compound & space group & theory & ρ$_{calc}$ [g/cm^3] & decomposition energy (negative if stable) [meV/atom] & cohesive energy (E$_{coh}$) [eV/atom] & DOS(E$_F$) [per eV per atom] \\
\hline
Zr$_3$CdC$_2$ (zirconium cadmium carbide) & P6$_3$/mmc & DFT (r2SCAN) & 6.82 & 1 & 6.34 & 0.34 \\